compound  case  theory  remark  result
indium(III) arsenide (InAs)  lead at the indium position (Pb$_{\mathrm{In}}$), μ$_{i}$ = μ$_{i}$(pure element) for every species  HSE06 hybrid DFT  not checked against measurements  energy of defect formation with the Fermi level at the gap centre 0.81 eV; stable charge state q at midgap E$_{F}$ 1 e; formation energy at the VBM for charge state +1 0.60 eV
the gas-phase reaction BiMe2(NH2) → BiMe2 + NH2  -  CCSD(T)//PBE0-D3(BJ)  not checked against measurements  bond dissociation energy at 298 K (as an enthalpy) 233.2 kJ/mol
the hcp Ru(0001) / 7 atomic planes of Ta-terminated rock-salt TaN(111) / hcp Ru(0001) junction  listed from the bottom up, matched at 4:3:4 surface cells, strained by up to 0.3%, each crystal's close-packed rows turned from the last one's by 30° then 30°  r2SCAN meta-GGA  an idealized interface  d between underlying ruthenium and TaN 2.21 Å; shortest interfacial Ru-N distance, bottom Ru to TaN 3.63 Å; shortest interfacial Ru-Ta distance, bottom Ru to TaN 2.45 Å
non-crystalline SiO$_{2}$ with 4.1 surface OH groups per square nanometer  reaction O-H* + Ru(EtCp)2 → O-Ru(EtCp)* + EtCpH (Ru(EtCp)2 = bis(ethylcyclopentadienyl)ruthenium) at a full inhibitor layer of hexamethyldisilazane (bound by SiMe3(NHSiMe3) + H* → SiC3H9* + SiC3H11N; 2.8 per nm²), surface cell area 1.45 nm², p = 10 Pa  transition-state theory on r²SCAN+rVV10  not checked against measurements; from a constrained structure, not a true saddle; one patch of a glass that a learned potential made; the slab has a lower form; with estimated vibrations  log10 of the first-order pre-exponential factor for reaction of the adsorbed species in s⁻¹ at 250 °C 11.1; log10 k$_{fwd}$ (k$_{fwd}$ in s⁻¹, adsorbed reactant) at 250 °C -42.2
Ru(0001) with 8.9×10¹⁴ F/cm² on its terrace  etch step *RuF3 + *F → RuF4(g) (the Ru is an adatom, and takes F from the terrace), cell area 1.01 nm²  rev-vdW-DF2//r²SCAN+rVV10  not checked against measurements; the open-shell product is less sure; the path was followed in a higher electronic state  desorption energy of the volatile product 3.06 eV
Si(001)-(2×1) with H on the surrounding sites and one subsurface C atom right under the reaction site  reaction SiHCl3(g) → SiHCl2* + Cl* (dissociative adsorption) at the two atoms of one dimer (bare Si and bare Si), surface supercell of 2.36 nm²  transition-state theory on rev-vdW-DF2//r²SCAN+rVV10  r2SCAN+rVV10 missed its lab check on barriers  log10 k$_{ads}$→TS (k in s⁻¹) at 800 °C 11.0; log10 k$_{ads}$→TS (k in s⁻¹) at 1000 °C 11.1
a free-standing (101) film of 6 cation layers cut from rutile (P42/mnm) TiO2  2×1 cell, with 1 × (O replaced by 2 F) on each face per 50 Å² cell  r²SCAN+rVV10  not checked against measurements  average cation–F bond length for surface F coordinated to 1 cation 1.77 Å; mean Bader charge on surface fluorine atoms coordinated to 1 cation -0.61 e; average bond length of 2-fold coordinated surface F 2.02 Å; average Bader charge of surface F_2c -0.74 e; average bond length of 2-fold coordinated surface O 1.82 Å; average Bader charge of surface O_2c -1.07 e
beta-gallium(III) oxide  germanium–vacancy complex (Ge$_{\mathrm{Ga}}$–V$_{\mathrm{Ga}}$), charge -2, on the Ga site with 4 O at 1.84 to 1.87 Å, atom: O with 2 Ga at 1.84 to 1.93 Å and 1 Ge at 1.94 Å, 1.8 Å from the defect  HSE06 ΔSCF on r²SCAN geometries  such values missed their lab check  O 1s core-level shift relative to the same site in the perfect crystal -1.03 eV; ΔE$_{B}$(O 1s) relative to the perfect-crystal O site average -0.90 eV
hydrogen-passivated Si$_{0.5}$Ge$_{0.5}$(100)-(2×1) surface with a single H on every dimer atom  reaction Si-H* + aniline → Si-NHPh* + H2, surface cell area 1.22 nm², p = 10 Pa  transition-state theory on r²SCAN+rVV10  this method missed its lab check on sticking probabilities; one random arrangement of the alloy  log10 of the net rate per site in s⁻¹ at 150 °C, ignoring competing reactions -14.3; log10 of the net rate per site in s⁻¹ at 250 °C, ignoring competing reactions -11.7; log10 of the net rate per site in s⁻¹ at 350 °C, ignoring competing reactions -9.9; log10 of the net rate per site in s⁻¹ at 450 °C, ignoring competing reactions -8.5
the reaction ScCp3* → Sc(cyclo[CCHCHCHCH])Cp2* + H* on Al/Sc-terminated Al3Sc(111)  -  harmonic transition-state theory on optB88-vdW//rev-vdW-DF2  the same calculation in rev-vdW-DF2 missed its lab check on barriers; a lower path, on which other bonds change too, may exist  lg(k$_{fwd}$/s⁻¹) at 200 °C 4.1; lg(k$_{fwd}$/s⁻¹) at 300 °C 5.7; lg(k$_{fwd}$/s⁻¹) at 400 °C 6.8; base-10 logarithm of the reactive sticking coefficient at 300 °C -0.1
gaseous HfCl2Br2  name: dibromodichlorohafnium  ωB97M-V//ωB97X-D3(BJ)  not checked against measurements  IE_v 11.05 eV; adiabatic ionization energy (AIE) 10.55 eV; EA_vert 0.80 eV; EA (adiabatic) 1.28 eV; anion vertical electron detachment energy (VEDE) 2.30 eV
Ti-doped t-HfO$_{2}$ (P42/nmc, 9.38% Ti on cation sites)  zero external stress, random alloy modelled by one Hf$_{29}$Ti$_{3}$O$_{64}$ SQS  r²SCAN+rVV10  the tetragonal cell is distorted, and is tetragonal only on average  average volume per cation 33.00 Å³